First-principles data

We ran r2SCAN+rVV10 on the reaction La-O + HCl → La-Cl + H-O of one molecule with one La-O bond in vitreous La₂Si₂O₇ (at one 2.51 Å bond picked as typical, with the attacked La bonded to 7 O, and the leaving O to 1 Si and 2 La at angles of 97° and 136° to the bond) (remark: this method missed its lab check on reaction energies; a learned potential made the glass; other bonds change too; the search is unsure in glasses with a metal; the molecule falls apart with no barrier; the attacked bond doesn't fully break; includes a lasting rearrangement of the glass) and found that its free energy of reaction (each gas at 1 bar, 25 °C) is 0.73 eV, its free energy of reaction (each gas at 1 bar, 400 °C) is 1.32 eV and its free energy of reaction (each gas at 1 bar, 900 °C) is 2.09 eV. We ran one-shot HSE06 on r2SCAN+rVV10 orbitals and geometries on a freestanding ZrO₂ membrane with (1̄11) faces and 6 cation layers, derived from the monoclinic P21/c polymorph (bare, doped with 1 Mg for Zr and 1 O vacancy per 44 Å² cell, dopants in the second cation layer) (remark: the same calculation in r2SCAN+rVV10 missed its lab check; includes a move of the O vacancy to the surface) and found that its segregation energy from the film's middle (negative if favorable) is -0.683 eV per Mg. When a loss peak (mostly the O-H stretch of OH bonded to two Al; the lower in wavenumber of 2 such) in the infrared difference spectrum (after less before, reacting groups only, field normal to the surface, 20 cm-1 line width) of the step O-H* + HfBr4 → O-HfBr3* + HBr on hydroxylated α-Al2O3(0001), with 15.3 bridging OH per nm² (1.4 nm² cell) is calculated with r2SCAN+rVV10 (remark: such values missed their lab check in r2SCAN+rVV10; the product may have lower forms), the harmonic wavenumber is 3806 cm-1. When a surface Si atom (bonded to 3 O, and to O of the adsorbate; 1.5 Å below the adsorbate-free surface's top heavy atom) beside reacted atomic O (turned into H2NO (with NH2 from the slab, on Si)) on α-cristobalite SiO₂(101) with a surface NH₂ density of 4.9 nm⁻² (coverage 0.61 per nm²) is calculated with r2SCAN+rVV10 (remark: one of several forms of this termination; the surface is metastable, as it has a lower form; other products may be lower), the shortest bond length Si-O is 1.61 Å, the longest bond length Si-O is 1.62 Å and the bond length Si-O (to the adsorbate) is 1.64 Å. When the band of the wag of NH2 bonded to Hf and Si (the 2nd highest in wavenumber of 3 such; one mode per cell) at the reacting site after the step N-H* + HfCl4 → N-HfCl3* + HCl on β-Si₃N₄(0001) (NH₂: 6.0 nm⁻², NH: 6.0 nm⁻²) (1.5 nm² cell) is calculated with GGA-PBEsol (remark: such values missed their lab check in r2SCAN+rVV10; the product may have lower forms), the harmonic wavenumber is 881 cm-1. We ran HSE06 on r2SCAN geometries on an H atom (neighbours In at 1.87 Å (which has 5 O), In at 1.96 Å (6 O); nearest O at 2.39 and 2.44 Å) at an O vacancy with one H 2.5 Å away (charge 0; as H on metal; the missing O was bonded to 1 In and 3 Ga; the metals nearest to the vacant site are Ga at 1.8 Å, Ga at 2.0 Å, Ga at 2.3 Å, In at 2.6 Å and Ga at 3.2 Å) in amorphous In-Ga oxide (In:Ga = 1:2) (remark: not checked against measurements; a learned potential made the glass; this form is never the stable one in HSE06) and found that its isotropic ¹H hyperfine coupling is 41.9 MHz, its principal ¹H hyperfine value (smallest in size) is 39.0 MHz, its principal ¹H hyperfine value (middle in size) is 39.5 MHz and its principal ¹H hyperfine value (largest in size) is 47.2 MHz. We ran r2SCAN ΔSCF on r2SCAN+rVV10 geometries on an In atom (in CH3In; bonded to C, and to Si and Ge of the surface) of reacted InMe3 (split into CH3In (on Ge and Si), CH3 (on Ge) and CH3 (on Si)) on clean p(2×2)-reconstructed Si₀.₅Ge₀.₅(100) surface with asymmetric dimers (coverage 0.82 per nm²) (remark: not checked against measurements; one random arrangement of the alloy; other products may be lower) and found that its core-level In 3d5/2 binding-energy shift (relative to In bonded to 3 C in gaseous InMe3) is -1.16 eV, its initial-state part of the In 3d5/2 shift (relative to In bonded to 3 C in gaseous InMe3) is 1.52 eV and its final-state (screening) part of the In 3d5/2 shift (relative to In bonded to 3 C in gaseous InMe3) is -2.68 eV. We ran r2SCAN ΔSCF on HSE06 geometries on an O atom (bonded to 2 Si at 1.66 to 1.67 Å with an angle of 166°; 5.5 Å from the defect's centre; 2.8 Å into the amorphous SiO2 from the Si/SiO2 interface at the channel's lower face) at an O vacancy (charge 0; 2.6 Å into the amorphous SiO2 from the SiO2/HfO2 interface nearest the channel's lower face) in a stack of (001) silicon with HfO₂ over an interlayer of SiO₂ (remark: atoms' shifts narrowly missed their lab check; one small model of the interface) and found that its core-level O 1s binding-energy shift (relative to the same atom without the defect) is -0.03 eV. When an O atom (bonded to 1 Ga and 3 Zn; 2.61 Å from the defect) at interstitial H (charge +1; as a hydroxyl; nearest metals Ga at 2.4 Å, Zn at 2.5 Å, Zn at 2.5 Å, Zn at 2.7 Å and Zn at 2.7 Å) in a-GaZnO (Ga:Zn = 1:2) is calculated with r²SCAN (remark: not checked against measurements; a learned potential made the glass; includes a lasting rearrangement of the glass; without the cell's charged background, about 0.2 eV higher per unit of positive charge; with the core hole its sign may differ), the initial-state O 1s binding-energy shift (relative to its element's mean in the defect-free film) is 0.35 eV and the initial-state O 1s binding-energy shift (relative to the same atom without the defect) is 0.13 eV. When Mo on Ga's site in beta-Ga2O3 in C2/m (on the Ga site with 6 O neighbours at a mean 2.00 Å, net spin 2 μB at charge +1 and 3 μB at charge 0) is calculated with r²SCAN (remark: the host also self-traps holes; such barriers missed their lab check, and real ones can be far lower), the Marcus capture barrier (hole capture at charge 0) is 0.61 eV. We ran r2SCAN+rVV10 on polar orthorhombic (Pca21) Hf0.5Zr0.5O2 with N on 1.56% of the anion sites and F on 1.56% of the anion sites (stress-free, one quasi-random Hf16Zr16O62NF cell, uniform polarization reversal with the polar and spacer layers swapping roles) (remark: another path to the same state is lower) and found that its volume per cation site (at the transition state) is 35.71 Å³ and its calculated band gap (at the transition state) is 4.5 eV. We ran HSE06 ΔSCF on r2SCAN geometries on an O atom (of a hydroxyl; neighbours Ga at 1.91 Å (which has 4 O), Ga at 1.94 Å (5 O); H at 0.997 Å; 1.0 Å from the defect) at interstitial H (charge +1; as a hydroxyl; nearest metals Ga at 2.4 Å, Ga at 2.5 Å, Ga at 2.5 Å, Zn at 2.6 Å and In at 3.1 Å) in amorphous 1:3:2 indium-gallium-zinc oxide (remark: a learned potential made the glass; without the cell's charged background, about 0.2 eV higher per unit of positive charge) and found that its core-level O 1s binding-energy shift (relative to its element's mean in the defect-free film) is 2.01 eV. When Ca-doped rock-salt BaO (1 Ca replacing Ba in 16 formula units) (stress-free, space group R3m, pseudocubic axes a ≤ b ≤ c) is calculated with r2SCAN+rVV10 (remark: not checked against measurements; the cell is polar, so this may be a frozen ferroelectric's response; includes local shifts around the defects), the ionic polarization from formal charges is 3.6 μC/cm². When [MoO(C₃H₂O₄)(H₂O)₃](aq) (octahedral, singlet, ligand bound by 2 carboxyl O; ligand, in any protonation state: malonate) is calculated with B3LYP-D4/C-PCM with 12 explicit outer waters, the mean bond length from Mo to the ligand's carboxyl O is 2.087 Å, the mean bond length from Mo to oxo is 1.683 Å, the mean bond length from Mo to water is 2.237 Å, the number of hydrogen bonds donated to the outer waters is 5 and the number of hydrogen bonds accepted from the outer waters is 4. We ran r2SCAN molecular dynamics on one impact of a neutral 50 eV Xe atom on bare silicon (100) with p(2×2) dimer buckling (incident along the normal, on a line that passes 1.79 Å from Si at the top and 0.84 Å from Si 1.4 Å below the top, slab at 0 K, at the moment of the greatest force on the projectile) (remark: one trajectory, not a mean) and found that its force on the projectile is 19.0 eV/Å, its distance from the projectile to the nearest Si atom is 1.98 Å, its depth of the projectile (below the host's highest atom, negative above it) is 0.14 Å and its kinetic energy of the projectile is 31.74 eV. We ran GGA-PBEsol on random substitution of silicon by tin in TiSi₂ in Fddd (2.9 per 100 lattice sites, or 4% of the Si sites) and found that its typical distance from Sn to the nearest Sn is 4.88 Å, its typical distance from Sn to the nearest Ti is 2.64 Å, its typical distance from Sn to the nearest Si is 2.65 Å, its typical distance from Ti to the nearest Ti is 3.15 Å, its typical distance from Ti to the nearest Si is 2.54 Å and its typical distance from Si to the nearest Si is 2.52 Å. When an O atom (bonded to 1 In and 2 Zn; 3.71 Å from the defect) at an O vacancy holding one H (charge +1; as H on metal; the missing O was bonded to 4 Zn; nearest metals Zn at 1.9 Å, Zn at 1.9 Å, Zn at 2.1 Å, Zn at 2.6 Å and Zn at 3.2 Å) in a-InZnO (In:Zn = 1:5) is calculated with LAK on r2SCAN geometries (remark: such values missed their lab check; a learned potential made the glass), the quadrupole coupling C_Q of ¹⁷O is -3.40 MHz. When Sn on the Hf site paired with an O interstitial in baddeleyite-type HfO₂ (charge +1, spin 1/2, about C1 symmetry, nucleus: O with 1 O at 1.37 Å, 2 Hf at 2.16 to 2.26 Å and 1 Sn at 2.40 Å, 1.37 Å from the atom with the most spin) is calculated with DD-PBE0 on HSE06 geometries, the isotropic ¹⁷O hyperfine coupling a is -17.0 MHz, the axial ¹⁷O hyperfine coupling b (A∥ = a + 2b) is -31.2 MHz, the quadrupole coupling eQVzz/h of ¹⁷O is -15.4 MHz and the net spin on the atom (in its Voronoi cell) is 0.154 electrons. When an O atom (in C12H10Co2O6; bonded to C; one of 4 alike) of reacted dicobalt hexacarbonyl tert-butylacetylene (rearranged) on bare (111)-oriented aluminum surface (coverage 0.91 per nm²) is calculated with r2SCAN on r2SCAN+rVV10 geometries (remark: other products may be lower), the Bader charge of O (ground state) is -1.17 e, the Bader charge of O (with the core hole, counting its charge) is -0.73 e, the adsorbate's gain of Bader electrons with the core hole (which overstates the charge transfer) is 0.75 and the range of the initial-state O 1s shifts over the like atoms (highest less lowest) is 0.18 eV. When polar orthorhombic (Pca21) Hf0.25Zr0.75O2 with Ca on 3.12% of the cation sites and compensating vacancies on 1.56% of the O sites (stress-free, one quasi-random Zr24Hf7CaO63 cell, uniform polarization reversal with oxygen crossing the cation planes, through Pbcm) is calculated with GGA-PBEsol (remark: the same calculation in r2SCAN+rVV10 missed its lab check; real films switch at far lower fields), the intrinsic coercive field from the path's steepest slope (forward) is 15.8 MV/cm and the intrinsic coercive field from the path's steepest slope (backward) is 15.9 MV/cm. We ran optB88-vdW on rev-vdW-DF2 geometries on an ordered monolayer of the thiol C6H6S (R-SH → RS* + H*, R = phenyl, H* on a surface anion) on bare AlN(10-10) (3.24 molecules per nm², 1 per cell) (remark: not checked against measurements) and found that its reaction energy per molecule (from the uncoated surface and the gas, negative if favourable) is -3.51 eV. We ran GGA-PBEsol on Ag at the Σ7 (0001) twist grain boundary in hcp Ru (0.75 solute atoms per nm²) (remark: the same calculation in r2SCAN missed its lab check) and found that its segregation energy from its most stable site in bulk Ru (negative if bound) (most stable site) is -0.72 eV. When MoF₅* on Si-terminated Mo₃Si(110) precovered with 17.7 Si*/nm² (1.35 nm² cell) is calculated with rev-vdW-DF2 (remark: the surface itself rearranges; the search may have missed a lower arrangement of the layer), the net Bader charge on the adsorbate is -2.53 e, the work function change on adsorption is 0.56 eV and the highest harmonic wavenumber of the adsorbate is 612 cm-1. When an O atom (bonded to 3 In and 1 Zn; 3.18 Å from the defect) at interstitial H (charge -1; as H on metal; nearest metals In at 1.9 Å, In at 2.0 Å, Zn at 2.7 Å, In at 2.9 Å and In at 3.5 Å) in a-InZnO (In:Zn = 5:1) is calculated with r²SCAN (remark: not checked against measurements; a learned potential made the glass; usually not the lowest form at this charge; includes a lasting rearrangement of the glass; without the cell's charged background, about 0.2 eV higher per unit of positive charge; with the core hole its sign may differ), the initial-state O 1s binding-energy shift (relative to its element's mean in the defect-free film) is -0.21 eV and the initial-state O 1s binding-energy shift (relative to the same atom without the defect) is 0.23 eV. We ran optB88-vdW on rev-vdW-DF2 geometries on an ordered monolayer of the thiol C7H8S (R-SH → RS* + ½ H2, R = benzyl) on clean TiN(100) surface (4.48 molecules per nm², 2 per cell) (remark: not checked against measurements; noisy by about 0.05 eV) and found that its work function of the uncoated surface is 3.19 eV. We ran rev-vdW-DF2//r2SCAN+rVV10 on the reaction NH2(g) + H* → NH3(g) (abstraction by a radical) at a surface N adatom on H-terminated GaN(0001)-(2×2) with N adatoms (1.05 nm² cell) (remark: r2SCAN+rVV10 missed its lab check on barriers; the products lie above the transition state; the saddle covers only part of the step; the saddle may be that of another motion; the surface has already gained unpaired spins) and found that its overall barrier (largest rise from any state to a later one, desorption included) is 1.61 eV. When a single Zr adatom at a B step (with a triangular microfacet) of Zr(0001) is calculated with transition-state theory on r2SCAN+rVV10 with PBEsol's prefactor (remark: this method missed its lab check on barriers; the slab's magnetism may be an artefact; only a scale, as the barrier is under 3 kT), the rate per path of hopping on the terrace (25 °C) is 1e+12 s⁻¹, the rate per path of hopping on the terrace (100 °C) is 1e+12 s⁻¹, the rate per path of hopping on the terrace (250 °C) is 1.1e+12 s⁻¹ and the rate per path of hopping on the terrace (400 °C) is 1.1e+12 s⁻¹. We ran optB88-vdW//rev-vdW-DF2 on F-precovered Rh(111) (11.9 F per nm²) with adsorbed CH₃ (1.01 nm² cell) (remark: the same calculation in rev-vdW-DF2 missed its lab check on clean surfaces) and found that its adsorption energy (negative if bound) is -1.83 eV and its change in adsorption energy from the clean surface (positive if weaker) is 0.16 eV. When gaseous FeO2 (name: iron dioxide) is calculated with binary-encounter-Bethe (BEB) theory on G0W0 levels//ωB97X-D3(BJ) (remark: not checked against measurements; a ground state's spin is unsure), the total electron-impact ionization cross section at 12 eV is 0.104 Å², the total electron-impact ionization cross section at 15 eV is 0.794 Å², the total electron-impact ionization cross section at 20 eV is 2.13 Å², the total electron-impact ionization cross section at 30 eV is 4.00 Å², the total electron-impact ionization cross section at 50 eV is 5.87 Å² and the total electron-impact ionization cross section at 70 eV is 6.56 Å². We ran transition-state theory on rev-vdW-DF2//r2SCAN+rVV10 on the etch step *GaCl + HCl(g) → *GaCl-Cl + H (on 1 As), where Cl is shared with In (HCl splitting its H-Cl bond; once the site has reacted with 1 HCl) on clean In₀.₅Ga₀.₅As(110) surface (1.46 nm² cell) (remark: not checked against measurements; a barrierless path may exist; the alloy is an ordered stand-in; the molecule first splits at other atoms) and found that its log10 of the rate of crossing the barrier in s⁻¹ (from the gas at 1 Torr, per free site, 600 °C) is 4.8, its log10 of the rate constant of crossing the barrier in s⁻¹ (from an intermediate, 25 °C) is 5.2, its log10 of the rate constant of crossing the barrier in s⁻¹ (from an intermediate, 250 °C) is 8.4 and its log10 of the rate constant of crossing the barrier in s⁻¹ (from an intermediate, 600 °C) is 10.1. When the reaction of SiHCl₂OH with H₂O to form SiCl₂(OH)₂ and H₂ in the gas phase is calculated with CCSD(T)//ωB97X-D3(BJ), the reaction enthalpy at 298 K is -99.1 kJ/mol. When Si-site C near the boundary between SiO₂ and polar-face 4H-SiC (5.2 Å into the amorphous SiO2 from interface 2, the C face, (000-1), of 4H-SiC against SiO2, at a site bonded to 4 O) is calculated with r²SCAN (remark: one site in one model; one charge is only metastable; the same calculation in HSE06 missed its lab check), the transition level above valence band of 4H-SiC (+1/0) is -0.52 eV and the transition level above valence band of 4H-SiC (0/-1) is 4.60 eV.